First-principles data

lithium cadmium borate (P-1), (0 0 1) facet, slab thickness = 5.5 Å / DFT-r2SCAN / electron affinity χ 2.82 eV
KBaHgSb (F-43m), (1 1 0) facet, slab thickness = 8.7 Å / r²SCAN+rVV10 / electron affinity χ 2.46 eV
LiMgH₃ (R-3), (11-20) facet, slab thickness = 9.9 Å / DFT-HSE06 / electron affinity χ 1.67 eV
Fr₄OCl₂, (100) surface slab, thickness t ≈ 14 Å (ordered-cell indices) / DFT-r2SCAN / electron affinity χ 1.35 eV
CdHg₃ZnSe₅ (Imm2), (0 1 0) facet, slab thickness = 8.5 Å / r²SCAN+D4 / electron affinity χ 4.55 eV
Ca2BiF (P21/c), (001) surface, 13.8 Å film / vdW-DF3-opt1 / electron affinity χ 2.65 eV
SrO2 (Immm), (100) surface, 14.7 Å film / DFT-r2SCAN / electron affinity χ 1.24 eV
ecandrewsite (zinc metatitanate), (10-11) facet, slab thickness = 8.4 Å / DFT-PBEsol / electron affinity χ 3.97 eV
HgZn₂S₃, (11-20) surface slab, thickness t ≈ 8 Å (ordered-cell indices) / HSEsol / electron affinity χ 3.91 eV
BaSn₂Te₃ (P-3m1), (11-20) facet, slab thickness = 9.2 Å / optB88-vdW / electron affinity χ 3.02 eV
CdZnS₂ (Pmn2₁), (1 1 0) facet, slab thickness = 3.4 Å / DFT-r2SCAN / electron affinity χ 3.32 eV
Tl₂O₂ClBr (Pmm2), 2D sheet, 2-layer slab / HSE06+D3 (remark: doubtful) / electron affinity χ 6.52 eV
Cd2ZnSe3 (Cmc21), (110) surface, 8.2 Å film / PBEsol+D3 / electron affinity χ 4.19 eV
ZrSSe (P2/m), 2D sheet, 1L / r²SCAN+D3(BJ) / electron affinity χ 5.28 eV
SrNi₂ZnF₈ (Cmmm), (0 1 0) facet, slab thickness = 10.5 Å / DFT-PBEsol / electron affinity χ 5.16 eV
BaCF (C2/m), (0 1 0) facet, slab thickness = 4.3 Å / DFT-HSE06 / electron affinity χ 0.95 eV
beta-sodium azide, (10-10) facet, slab thickness = 5.3 Å / LAK / electron affinity χ 1.95 eV
Bi₅SbS₃Te₆, 2D sheet / PBEsol+D3(BJ) (remark: doubtful) / electron affinity χ 4.29 eV
Li₂TlAsS₄ (I-42m), (1 0 0) facet, slab thickness = 9.9 Å / DFT-HSE06 / electron affinity χ 3.77 eV
Cs2AgAuCl6 (I4/mmm), (100) surface, 14.4 Å film / DFT-r2SCAN / electron affinity χ 5.29 eV
CaO₃, (010) surface slab, ≈9 Å thick, O → S substitution at the outermost O sites / HSE12s / electron affinity χ 2.97 eV
ZrPtSe₂Te₂ (Cm), 2D sheet, 2-layer slab / DFT-r2SCAN (remark: doubtful) / electron affinity χ 4.92 eV
InPS₂Se₂ (C2), (1 0 0) facet, slab thickness = 14.7 Å / DFT-PBEsol / electron affinity χ 4.37 eV
YMoN₃ (P2₁/m), (0 1 0) facet, slab thickness = 7.3 Å / DFT-HSE06 / electron affinity χ 2.53 eV